Simulation summary

crystal	symmetry	functional	formation energy [eV/atom]
rhombohedral NaBrF6	R-3m	PET-MAD-S 1.6 (machine-learned potential)	-1.45
trigonal PbHg3SSe3	P3m1	GGA-PBEsol	-0.19